formula  space group  theory  optical reflectivity R at 450 nm [%]  optical reflectivity R at 550 nm [%]  optical reflectivity R at 633 nm [%]  optical reflectivity R at 650 nm [%]
Ba3Zn9Al2  Immm  r²SCAN  60  59  61  61
BaHf4S8  R-3m  r2SCAN+rVV10  31  18  13  12
Cu6Au5Zn  Immm  r²SCAN  52  64  78  81
Ta4C2SbP  P-6m2, hexagonal  r²SCAN  52  54  55  55
Sr3Au4Bi4  Immm  r2SCAN+rVV10  46  46  44  44
NiPtBi intermetallic  P-3m1, trigonal  r2SCAN+rVV10  59  60  60  60
TaNbAuZn intermetallic  Cmm2, orthorhombic  r²SCAN  51  57  61  61
Lu3PtAl3Si2  P-62m  r²SCAN  50  53  51  50
BaMgPtZn2  Imm2  r²SCAN  51  62  70  71
BaPd2SnBi intermetallic  P21/m, monoclinic  r2SCAN+rVV10  37  53  61  61
ScPd3In2  P-3m1  r²SCAN  40  45  47  50
Y3Mg3Ag2Au intermetallic  P-62m, hexagonal  r²SCAN  55  67  66  65
La2Ni4CuGa3 intermetallic  P-4m2, tetragonal  r²SCAN  51  61  62  63
YScTe2  P-3m1  r2SCAN+rVV10  22  21  36  40
Zr5InSb3 (zirconium indium antimonide)  P63/mcm, hexagonal  r²SCAN  44  50  56  56
La2Pt3CuSn4  P-4m2  r²SCAN  39  51  49  49
MgCo4Sn6 intermetallic  I-42m, tetragonal  r²SCAN  49  49  48  48
Sc3InO (scandium indium oxide)  Pm-3m, cubic  r²SCAN  54  55  46  48
CrMn4Co3 intermetallic  P4/mmm, tetragonal  r²SCAN  53  51  50  50
Y2NiIrAl intermetallic  Imm2, orthorhombic  r²SCAN  49  49  53  54
BaMnC  P4/nmm  r2SCAN+rVV10  30  40  44  45
Sc3Ir2Ag intermetallic  P4/mmm, tetragonal  r²SCAN  34  47  58  59
Pt2Bi2Te (platinum bismuth telluride)  P21/m, monoclinic  r2SCAN+rVV10  56  56  59  59
Zn2Pt2RhMgY3  Amm2, orthorhombic  r²SCAN  46  45  61  62